Computed values

Within GGA-PBEsol, hexagonal Ga$_3$HgAgBa (P6$_3$/mmc, hexagonal) (remark: doubtful) is found to have an E$_{mix}$ (ref. BaAg$_2$Ga$_3$ and BaHg$_2$Ga$_3$, both P6/mmm) of 0.380 meV per atom.